DFT results

Within r²SCAN, ordered Sr1.5Ca0.5Zn (P4/mmm) is found to have a formation energy of -0.1 eV per atom.